DFT results

compound & symmetry & method & result & measured \\
\hline
karrooite (MgTi$_2$O$_5$) & Cmcm & r²SCAN & energy of formation -3.29 eV per atom & formation enthalpy -2509.3 kJ/mol (298 K, solution calorimetry) \\
triclinic Sr$_5$GdYAl(BO$_3$)$_6$ & P1 & r²SCAN & density 4.57 g/cm³; energy above competing phases 63 meV/atom; cohesive energy 6.50 eV/atom & - \\
triclinic Dy$_2$Ge$_3$O$_9$ & P-1 & r²SCAN & volume 11.5 Å³ per atom & - \\
triclinic Sr$_{16}$Bi$_7$PdPtSc$_7$O$_{48}$ & P1 & r²SCANh & net moment 0.00 μB per atom & - \\